Computed values

WC-type molybdenum monophosphide (11-20) surface, film 4.8 angstroms in thickness; DFT-PBE (remark: doubtful); density of states within about 0.2 eV of the Fermi energy 0.404 states/eV per atom